Simulation summary

PBE0-D3(BJ) run on the gas-phase reaction TaCl5(NHMe2) → TaCl5 + HNMe2 finished: interatomic distance from tantalum to the nitrogen atom of the leaving ligand in the reactant = 2.373 angstrom, total WMBO to the leaving ligand = 0.36, relaxed force constant (1/compliance constant) of the scissile bond = 98 N/m, Bader fragment charge of the leaving ligand before dissociation = 0.12 e, electronic dissociation energy to frozen fragments = 179 kJ mol⁻¹
PBE0-D3(BJ) run on gas-phase reaction TaCl5(NH2Me) → TaCl5 + MeNH2 finished: interatomic distance from tantalum to the nitrogen atom of the leaving ligand in the reactant = 2.328 angstrom, total WMBO to the leaving ligand = 0.38, relaxed force constant (1/compliance constant) of the scissile bond = 115 N/m, Bader fragment charge of the leaving ligand before dissociation = 0.13 e, electronic dissociation energy to frozen fragments = 174 kJ mol⁻¹